Relaxed structures from a DFT study of the reaction H* + H* → H2(g) (recombinative desorption) at two bonded surface atoms (Ga-H and P-H) on otherwise clean GaAs(110)

They can include metastable forms and reference structures, such as a clean host or a free molecule. Learned potentials proposed many of the starting structures, and made any amorphous part.

A slab (As29Ga30H14P), relaxed in r2SCAN+rVV10 with the first 24 atoms held:
74
Lattice="11.9806 0 0 0 11.2954 0 0 0 25" pbc="T T F"
H 0 0.529 6.033
H 3.994 0.529 6.033
H 7.987 0.529 6.033
H 1.997 3.73 6
H 5.99 3.73 6
H 9.984 3.73 6
H 0 6.176 6.033
H 3.994 6.176 6.033
H 7.987 6.176 6.033
H 1.997 9.378 6
H 5.99 9.378 6
H 9.984 9.378 6
As 0 1.412 7.282
As 3.994 1.412 7.282
As 7.987 1.412 7.282
Ga 1.997 2.824 7.282
Ga 5.99 2.824 7.282
Ga 9.984 2.824 7.282
As 0 7.06 7.282
As 3.994 7.06 7.282
As 7.987 7.06 7.282
Ga 1.997 8.472 7.282
Ga 5.99 8.472 7.282
Ga 9.984 8.472 7.282
Ga 4.003 5.574 9.243
Ga 7.984 5.574 9.242
Ga 11.976 5.574 9.241
Ga 3.994 11.212 9.226
Ga 7.987 11.223 9.243
Ga 11.979 11.218 9.242
As 1.997 4.169 9.287
As 5.993 4.156 9.298
As 9.983 4.16 9.296
As 1.995 9.805 9.295
As 5.993 9.805 9.295
As 9.982 9.808 9.292
As 3.999 1.333 11.225
Ga 1.989 2.736 11.244
As 7.987 1.316 11.264
As 11.976 1.317 11.267
Ga 6.005 2.75 11.284
Ga 9.977 2.741 11.27
As 3.997 6.957 11.274
As 7.99 6.957 11.272
As 11.973 6.964 11.266
Ga 1.997 8.375 11.262
Ga 5.995 8.381 11.266
Ga 9.979 8.391 11.264
As 1.999 4.196 13.227
Ga 4.008 11.204 13.216
As 5.998 4.109 13.292
As 9.972 4.155 13.279
Ga 4.048 5.575 13.335
Ga 7.957 5.571 13.33
Ga 11.961 5.589 13.325
As 1.998 9.817 13.259
As 6.013 9.823 13.265
As 9.966 9.832 13.255
Ga 11.975 11.23 13.321
Ga 7.984 11.293 13.356
Ga 1.877 2.386 14.783
Ga 2.004 7.967 14.81
Ga 5.994 7.977 14.825
Ga 9.979 7.99 14.809
Ga 9.943 2.325 14.868
P 4.017 1.426 15.049
Ga 6.094 2.728 15.324
As 7.959 1.137 15.511
As 11.966 1.125 15.506
As 3.997 6.789 15.491
As 7.991 6.793 15.483
As 11.978 6.799 15.477
H 3.851 0.549 16.15
H 5.875 3.595 16.594
